{"compound": "cubic Mo", "space_group": "#229", "system": "unsupported nanowire of diameter 1.27 nm with its axis along [110], made, periodic cell containing 36 atoms", "method": "RPBE on rescaled r2SCAN geometries", "Fermi-level DOS per atom [states/(eV atom)]": 1.06}
{"compound": "cubic AlIr", "space_group": "#221", "system": "randomly distributed substitutional Cu on Al sites, 6% of Al sites, equivalent to 2.8 per 100 total lattice sites", "method": "PBEsol", "Fermi-level DOS per atom [states/(eV atom)]": 0.17}